Computed values

| formula | symmetry | theory | remark | calculated band gap [eV] | experiment |
|---|---|---|---|---|---|
| Mo₆NaS₈ | R-3, #148 | DFT-r2SCAN | - | 0.00 | band gap 0 eV (Chevrel, a metal, no gap) |
| Re6CN | P-6m2 | DFT-r2SCAN | - | 0.00 | - |
| cubic zirconium trialuminide | - | DFT-r2SCAN | - | 0.00 | ZrAl3 (tetragonal, I4/mmm): band gap 0 eV (a metal, no gap) |
| BeMg₄Si₁₀O₂₅ | P2/c, #13 | DD-r2SCANH | - | 9.72 | - |
| Rb₄Sr₃BiC₄O₁₂SF₃ | Pmm2, #25 | DFT-HSE06 | - | 2.43 | - |
| K₃VO₄ (tripotassium orthovanadate) | P2₁3, #198 | DFT-HSE06 | - | 5.75 | - |
| SnHf₃O₈ | P2, #3 | DFT-r2SCAN | - | 4.41 | - |
| Al₃LiSi₆ | Cmmm, #65 | DFT-r2SCAN | - | 0.00 | - |
| Zn₂MgSrO₄ | Pmn2₁, #31 | DFT-HSE06 | - | 3.52 | - |
| Sn₂SrAs₂ | R-3m, #166 | DFT-HSE06 | - | 0.00 | - |
| CuPt₃Ba₈ | R-3m, #166 | optB86b-vdW | - | 0.00 | - |
| PdBeSe₂ | P4₂/mmc, #131 | DFT-HSE06 | - | 1.14 | - |
| Te₈Se | C2, #5 | DFT-HSE06 | - | 0.93 | - |
| Dy₂Ti₂O₇ (dysprosium dititanate) | P2₁, #4 | DFT-HSE06 | 4f levels left out | 4.72 | - |
| Zn₃Li₆Ge₃O₄N₄F₄ | I-4, #82 | DFT-HSE06 | - | 4.04 | - |
| ZrDyNS₂ | C2/m, #12 | DFT-HSE06 | 4f levels left out | 2.24 | - |